Calculated properties

* Ba2NpRuO6 [Fm-3m]: r2SCAN+U sunlight absorbed by an opaque piece 78 %, daylight through a 10 nm film 92 %, mean interband ε2 from 800 to 2500 nm 6.3
* ZrPdCu$_{4}$ [F$\bar{4}$3m, #216]: DFT (r2SCAN) nearest neighbours (Cu–Cu) 2.41 Å, nearest neighbours (Pd–Cu) 2.84 Å, nearest neighbours (Zr–Cu) 2.85 Å
* V(CO$_{3}$)$_{2}$ [P2$_{1}$/c, #14]: r2SCAN+U mean electron mass 2.80 m_e
* Ca$_{2}$YOsO$_{6}$ [P2$_{1}$/c, #14]: DFT (r2SCAN) hole mass (along b) 2.2 m_e, hole mass (at 3° from a) 3.0 m_e, hole mass (at 3° from the normal to the ab plane) 19 m_e
* Y$_{3}$Pd$_{3}$Ga$_{8}$ [C2/m, #12]: DFT (r2SCAN) plasma frequency 3.30 eV, rms Fermi velocity 4.94 ×10⁵ m/s, resistivity times mean free path 24.1 ×10⁻¹⁶ Ω m², lowest plasma frequency 2.51 eV, highest plasma frequency 4.27 eV, resistivity times mean free path along best axis 14.9 ×10⁻¹⁶ Ω m²
* C$_{5}$H$_{9}$N$_{3}$ [P2$_{1}$/c, #14]: r2SCAN+rVV10 shifted to the HSE06 gap refractive index at long wavelengths 1.70, electronic permittivity 2.90, refractive index at 589 nm 1.72, birefringence at long wavelengths 0.160, birefringence at 589 nm 0.171, Abbe number 49
* La3Cu3Al8 [Immm]: DFT (r2SCAN) interband ε2 (3 eV) 14, interband ε2 (5 eV) 8.2
* Rb$_{3}$Ho$_{2}$BiS$_{6}$ [C2/m, #12]: r2SCAN+rVV10 distance to the next valence band 0.28 eV
* Sc$_{2}$CoAl$_{8}$ [P4/mmm, #123]: DFT (r2SCAN) resistivity times mean free path along worst axis 32.5 ×10⁻¹⁶ Ω m²
* Ti$_{5}$RuRh$_{4}$ [P4/mmm, #123]: DFT (r2SCAN) bulk modulus 210 GPa
* CaAl$_{2}$Ge$_{2}$ [P6$_{3}$/mmc, #194]: DFT (r2SCAN) states at the Fermi level 0.11 per eV per atom
* SrMg$_{2}$CoH$_{8}$ [P$\bar{3}$m1, #164]: DFT (r2SCAN) quadrupole coupling size (Mg) 4.28 MHz, highest NQR line (Mg) 1.28 MHz, field gradient Vzz (Co) -1.15 ×10²¹ V/m², field gradient's asymmetry (Co) 0.00, quadrupole coupling size (Co) 11.7 MHz, highest NQR line (Co) 2.51 MHz